DFT results

PBEsol predicts that the band of the Ge-Cl stretch of Cl bonded to Ge (one mode per cell) at the reacting site after the step SiH2Cl2(g) → SiH2Cl* + Cl* (at neighbouring atoms of two dimers in one row (bare Ge and bare Ge)) on (2×1) Si(001) with H termination everywhere else (cell area 2.4 nm²) (remark: the product may have lower forms) has a bond length averaged over the stretching bonds of 2.189 angstrom.